Computed values

Crystal  Symmetry  Theory  Result
MgZn6O7  R3m, #160  PET-OMat-S (machine-learned potential)  VRH shear modulus G 42.54 GPa; aggregate Young's modulus Y (VRH) 114.7 GPa; elastic stiffness constant C11 199.7 GPa; elastic stiffness constant C12 97.28 GPa; elastic stiffness constant C13 81.89 GPa; elastic stiffness constant C33 212.4 GPa
AgCo7  P4/mmm, #123  SevenNet-l3i5 (machine-learned potential)  VRH shear modulus G 67.39 GPa; aggregate Young's modulus Y (VRH) 178.9 GPa; elastic stiffness constant C11 281.4 GPa; elastic stiffness constant C12 71.21 GPa; elastic stiffness constant C13 160.0 GPa; elastic stiffness constant C33 210.4 GPa
Lu6TaO12  R-3, #148  PBEsol  VRH shear modulus G 73.01 GPa; aggregate Young's modulus Y (VRH) 191.7 GPa; elastic stiffness constant C11 271.7 GPa; elastic stiffness constant C12 138.6 GPa; elastic stiffness constant C13 105.1 GPa; elastic stiffness constant C33 297.8 GPa
La3InO  P4/mmm, #123  MACE-MPA-0 (machine-learned potential)  VRH shear modulus G 27.23 GPa; aggregate Young's modulus Y (VRH) 70.39 GPa; elastic stiffness constant C11 88.42 GPa; elastic stiffness constant C12 30.99 GPa; elastic stiffness constant C13 48.36 GPa; elastic stiffness constant C33 77.11 GPa
YPt4In  F-43m  PET-OMat-S (machine-learned potential)  VRH shear modulus G 56.25 GPa; aggregate Young's modulus Y (VRH) 150.8 GPa; elastic stiffness constant C11 213.3 GPa; elastic stiffness constant C12 129.8 GPa; elastic stiffness constant C44 68.65 GPa; Poisson's ratio (Voigt–Reuss–Hill average) 0.341
SrCdCu4O6  Pmm2, #25  MACE-MPA-0 (machine-learned potential)  VRH shear modulus G 26.65 GPa; aggregate Young's modulus Y (VRH) 71.21 GPa; largest normal-mode wavenumber at the simulation cell's Brillouin-zone center 549.3 cm^-1; Poisson's ratio (Voigt–Reuss–Hill average) 0.336; longitudinal acoustic velocity (polycrystalline average) 4.312 km s⁻¹; polycrystalline transverse sound velocity 2.143 km s⁻¹
Sr3SSe2  Immm, #71  PET-OMat-S (machine-learned potential)  VRH shear modulus G 28.72 GPa; aggregate Young's modulus Y (VRH) 70.69 GPa; Poisson's ratio (Voigt–Reuss–Hill average) 0.231; longitudinal acoustic velocity (polycrystalline average) 4.441 km s⁻¹; polycrystalline transverse sound velocity 2.628 km s⁻¹; Debye temperature Θ_D from the average sound velocity 278.5 K
InAl2As2Sb  Pm, #6  PBEsol  VRH shear modulus G 30.67 GPa; aggregate Young's modulus Y (VRH) 78.42 GPa; Poisson's ratio (Voigt–Reuss–Hill average) 0.279; estimated Vickers hardness (empirical correlation) 4.631 GPa; longitudinal acoustic velocity (polycrystalline average) 4.647 km s⁻¹
RbKNb2O6  R3m, #160  PBEsol  VRH shear modulus G 38.98 GPa; aggregate Young's modulus Y (VRH) 105.3 GPa; elastic stiffness constant C11 222.6 GPa; elastic stiffness constant C12 82.68 GPa; elastic stiffness constant C13 55.84 GPa
Ir2Pt  Immm  PET-OMAD-S (machine-learned potential)  VRH shear modulus G 181.5 GPa; aggregate Young's modulus Y (VRH) 456.0 GPa; Poisson's ratio (Voigt–Reuss–Hill average) 0.257; longitudinal acoustic velocity (polycrystalline average) 4.975 km s⁻¹; polycrystalline transverse sound velocity 2.847 km s⁻¹; Debye temperature Θ_D from the average sound velocity 387.7 K
Ga2AlN2As  P3m1, #156  PET-MAD-S 1.6 (machine-learned potential)  VRH shear modulus G 56.77 GPa; aggregate Young's modulus Y (VRH) 148.3 GPa; elastic stiffness constant C11 192.4 GPa; elastic stiffness constant C12 81.38 GPa; elastic stiffness constant C13 85.54 GPa; elastic stiffness constant C33 270.6 GPa
Na3ReO4  I-42m  MACE-MPA-0 (machine-learned potential)  VRH shear modulus G 17.24 GPa; aggregate Young's modulus Y (VRH) 45.43 GPa; elastic stiffness constant C11 105.2 GPa; elastic stiffness constant C12 24.93 GPa; elastic stiffness constant C13 21.41 GPa; elastic stiffness constant C33 50.79 GPa
Sr2LaTaO6  R-3, #148  PBEsol  VRH shear modulus G 48.79 GPa; aggregate Young's modulus Y (VRH) 129.8 GPa; elastic stiffness constant C11 230.6 GPa; elastic stiffness constant C12 112.9 GPa; elastic stiffness constant C13 73.72 GPa; elastic stiffness constant C33 183.9 GPa
YLuRu4Ge2Si2  Amm2  SevenNet-l3i5 (machine-learned potential)  VRH shear modulus G 44.52 GPa; aggregate Young's modulus Y (VRH) 121.0 GPa; largest normal-mode wavenumber at the simulation cell's Brillouin-zone center 366.5 cm^-1; E_mix (ref. YRu2GeSi and LuRu2GeSi, both I4mm) 0.834 meV per atom; Poisson's ratio (Voigt–Reuss–Hill average) 0.359; longitudinal acoustic velocity (polycrystalline average) 4.911 km s⁻¹
RbWF6  R-3, #148  PET-OMat-S (machine-learned potential)  VRH shear modulus G 6.47 GPa; aggregate Young's modulus Y (VRH) 16.98 GPa; elastic stiffness constant C11 29.62 GPa; elastic stiffness constant C12 12.87 GPa; elastic stiffness constant C13 6.89 GPa; elastic stiffness constant C33 25.10 GPa
Sn2GeSi5  Cmm2, #35  PBEsol  VRH shear modulus G 44.22 GPa; aggregate Young's modulus Y (VRH) 110.4 GPa; Poisson's ratio (Voigt–Reuss–Hill average) 0.248; estimated Vickers hardness (empirical correlation) 6.677 GPa; longitudinal acoustic velocity (polycrystalline average) 5.766 km s⁻¹; polycrystalline transverse sound velocity 3.337 km s⁻¹